DFT results

| compound | space group | theory | remark | formation energy [eV per atom] | observed |
|---|---|---|---|---|---|
| Ni₂Pr₂Mg | P4/mbm | DFT (PBE) | - | -0.29 | - |
| RuFeAl2 | P4/mmm | DFT (PBE) | - | -0.46 | - |
| WAs | P63mc | rev-vdW-DF2 | - | 0.52 | - |
| HfZr6VN8 | P2/m | DFT (PBEsol) | - | -1.85 | - |
| Hf₂TaC₂Si | P3m1 | DFT (r2SCAN) | doubtful: it includes the strain energy of another functional's geometry | -0.86 | - |
| LiNbNCl | P-6m2 | revPBE | doubtful: it includes the strain energy of another functional's geometry | -0.61 | - |
| ReSSe | P6₃mc | r²SCAN+rVV10 | doubtful: it relaxed to a cell whose proportions differ from the given one's by over 8% | -0.26 | - |
| L12 GaNi₃ | - | AM05 | doubtful: it includes the strain energy of another functional's geometry | -0.33 | - |
| InBP₂ | R3m | rSCAN | doubtful: it includes the strain energy of another functional's geometry | 0.07 | - |
| GaN (gallium(III) nitride) | P6̄m2 | DFT (PBE) | - | 0.49 | GaN (P63mc): formation enthalpy = -37.7 kcal/mol, or -0.817 eV/atom (N2 equilibrium pressure) |
| SnBaP₂O₈ | P3̄m1 | DFT (PBEsol) | - | -2.43 | - |
| In2BAsSb2 | P3m1 | PET-OMat-S (machine-learned potential) | - | 0.20 | - |
| TiNbHfN₃ | Imm2 | DFT (PBEsol) | - | -1.72 | - |
| BiCuO₂ | P4mm | PBE+D3(BJ) | - | -0.70 | - |
| Ag2Zn | I4/mmm | PET-OMAD-S (machine-learned potential) | - | -0.06 | - |
| Fe₂BaS₃ | Cmcm | DFT-LDA | - | -1.24 | - |